Calculated properties

With PBE, we obtain for the zinc selenide ZnSe ((111) in-plane biaxial strain of +2%, no out-of-plane cell relaxation) a mean NN distance of 2.503 Å, a shortest Se–X distance (X in the first shell) of 2.503 Å and a longest Se–X distance (X = first-shell neighbor) of 2.522 Å.

Calculations on monoclinic Zn₃Be₃S₄Se₂ (Cm, No. 8) (uniaxial ε_[001] = +1%, ε_⊥ = 0) with PBEsol yield a conduction-band effective mass of 0.20 mₑ.

With GFN1-xTB (tight binding), we obtain for cubic SiC₇ (P4̄3m, No. 215) a lowest zone-center optical phonon frequency (negative if imaginary) of 498.4 1/cm.

Calculations on triclinic Ir₂CuMnLaAs₁₂ (P1̄, No. 2) with PBE yield a density of 8.025 g/cm^3, a mean NN distance of 2.480 Å, an a of 7.415 Å, a b of 7.456 Å, a c-axis lattice parameter of 7.465 Å and an average Cu-site bond length (6 nearest neighbors) of 2.504 Å.

Calculations on hcp Rh (P6₃/mmc, No. 194) (P = 6 GPa) with r²SCAN (remark: without LO-TO splitting) yield a top zone-centre optical mode of 260 1/cm.

With r²SCAN, we obtain for In3AlSb4 (Cm) (Cm order with 38% unlike pairs) a calculated band-gap energy of 0.43 eV.

With PBE, we obtain for InGaAl4Sb6 (P3m1) a direction-averaged hole mass m_h (harmonic mean) of 0.153 mₑ.

Calculations on orthorhombic Co-Cu compound CoCu₃ (Pmmm, No. 47) with MEAM (force field) yield a compression modulus of 158 GPa.